Simulation summary

r2SCAN-D4/SMD//B3LYP-D4 predicts that the aqueous cleavage of the Si-O bond of Si(OSiH3)2F-OSiH3 (a cluster model of SiO2) by water (helped by NH4⁺) (3 further explicit waters, etchant at 1 mol/L, associative path) (remark: this method missed its lab check; the change with temperature is unreliable) has a log10 of the reaction rate per bond in 1/s from the Eyring equation at 80 °C with 1 M etchant of 2.0.

detailed balance with unit sticking on optB88-vdW//rev-vdW-DF2 gives SiCl2I2 adspecies on the Si termination of Mo3Si(110) (remark: the same calculation in rev-vdW-DF2 missed its lab check on binding energies) a log10 of the desorption rate constant in s⁻¹ at 200 °C of -4.9, a log10 of the desorption rate constant in s⁻¹ at 300 °C of -1.0 and a log10 of the desorption rate constant in s⁻¹ at 400 °C of 1.6.